the aqueous cleavage of the Si-O bond of Si(OSiH3)F2-OSiH3 (a cluster model of SiO2) by HF with acetic acid, 3 further explicit waters, etchant at 1 mol/L, its parts already together, associative path by ωB97M-V/C-PCM//B3LYP-D4 (remark: this method missed its lab check) → activation free energy at 25 °C (largest rise from the reactants or any earlier minimum) 56.1 kJ/mol, log10(k_Eyring/s⁻¹) per bond at 25 °C with 1 mol/L pre-associated etchant 3.0
layered hexagonal (held flat) AlN with Sc on 33.3% of the cation sites, clamped to the wurtzite phase's (0001) plane at +1% biaxial strain, one quasi-random Al32Sc16N48 cell by r²SCAN+rVV10 → effective CN of Al 3.8, average length of bonds to Al 1.888 Å, effective CN of Sc 4.5, average length of bonds to Sc 2.059 Å, effective CN of N 3.9, average length of bonds to N 1.935 Å
α-tantalum hemicarbide, r2SCAN structure by HSE06 → average Fermi velocity 7.77 ×10⁵ m/s
wurtzite gallium nitride, B-for-Ga substitution next to the N self-interstitial, charge +1, spin 1, about Cs symmetry, nucleus: Ga with 4 N at 1.90 to 1.96 Å, 2.74 Å from the atom with the most spin, mean of 2 alike by HSE06 → ⁶⁹Ga nuclear quadrupole coupling eQV_zz/h 44.4 MHz, asymmetry parameter of the electric-field-gradient (EFG) tensor 0.15, Voronoi atomic spin population ρ 0.032 electrons, Ns↑ − Ns↓ in the atom's PAW sphere 0.006 electrons, Np↑ − Np↓ in the atom's PAW sphere 0.024 electrons, integrated d spin density inside the atomic PAW sphere 0.012 electrons
4H-SiC (P63mc), Os on Si's site, on the hexagonal site of Si, net spin 0 μB at charge 0 and 1 μB at charge -1 by HSE06 + one-dimensional multiphonon theory (remark: such values missed their lab check badly, and real capture can be far faster) → electron trapping cross-section at 300 K, direct multiphonon mechanism, trap charge 0 before capture 7.5e-15 cm², electron trapping cross-section at 150 K, direct multiphonon mechanism, trap charge 0 before capture 1.1e-14 cm², electron trapping cross-section at 450 K, direct multiphonon mechanism, trap charge 0 before capture 6.2e-15 cm², electron capture coefficient Cn at 300 K by direct multiphonon capture, initial charge state 0 1.5e-07 cm³/s, activation energy of the electron capture cross-section near 300 K, charge state 0 -0.01 eV
an isolated pair of neutral Si and Cd atoms, lowest electronic state found, head-on collision, by centre-of-mass energy by scalar-relativistic PBE0 (remark: not checked against measurements) → minimum internuclear distance at a collision energy of 1000 eV 0.539 Å, minimum internuclear distance at a collision energy of 3000 eV 0.3665 Å
2H-MoSe2 (P63/mmc), interstitial Cl, with the pure elements as reservoirs by HSE06 (remark: a lower state may be missing; not checked against measurements) → formation energy with the Fermi level at midgap 2.19 eV, favoured charge state with the Fermi energy at the middle of the band gap -1 e, charge-state +1 formation energy (EF at the VB maximum) 2.37 eV, charge-state -1 formation energy (EF at the VB maximum) 2.90 eV
bilayer van der Waals heterostructure of ZrSe₂ on GaSe in the antiparallel AbbA CbA configuration, sites lettered from the bottom, anions in capitals, strained to a common lattice by optB86b-vdW (remark: not checked against measurements; sensitive to the choice of valence shells) → stacking energy relative to AbbA BaC -22.31 meV per unit cell, interlayer spacing d (between the facing atomic planes) 3.043 Å
the reaction Rh(PF3)4* → Rh(PF3)3* + PF3* on Si-terminated MnP-type RhSi(011) (axes b < a < c) by harmonic transition-state theory on RPBE//rev-vdW-DF2 (remark: no saddle, as the path falls straight to the products) → log10 of the forward rate constant in s⁻¹ at 200 °C 12.7, log10 of the forward rate constant in s⁻¹ at 300 °C 12.7, log10 of the forward rate constant in s⁻¹ at 400 °C 12.7, log10 of the reverse rate constant in s⁻¹ at 300 °C, per site at unit coverages -8.8
Si(100)-(2×1), with one OH and one H on each dimer, and every OH on the same side of the row, (dimethylamino)trimethylsilane adsorbed, 1.18 nm² cell by transition-state theory on rev-vdW-DF2//r²SCAN+rVV10 (remark: not checked against measurements) → Arrhenius activation energy for molecular desorption (250 °C) 0.73 eV, log10 of the rate constant for non-dissociative desorption in s⁻¹ at 150 °C 9.3, log10 of the rate constant for non-dissociative desorption in s⁻¹ at 250 °C 10.9, log10 of the rate constant for non-dissociative desorption in s⁻¹ at 350 °C 12.0, log10 of the rate constant for non-dissociative desorption in s⁻¹ at 450 °C 12.8
InGaZnO4 (R3m) with Zr on 6.25% of the In sites (7.7×10²⁰ cm⁻³), crystal with Ga and Zn in separate layers, periodic array of neutral dopants, at the undoped r2SCAN lattice, no spin-orbit coupling by TASK on r²SCAN geometries (remark: not checked against measurements) → Fermi energy measured from the bottom of the conduction band in the dopant-free host with as many added electrons and a uniform neutralizing background 0.925 eV
antipolar orthorhombic (Pbca) ZrO₂ doped with 6.25 cat.% Ge, clamped to the polar phase's (001) plane at +2% biaxial strain, in its own lowest orientation, one quasi-random Zr30Ge2O64 cell by r²SCAN+rVV10 → average AIM (Bader) charge of Ge 2.46 e, average AIM (Bader) charge of Zr 2.69 e, average AIM (Bader) charge of O -1.34 e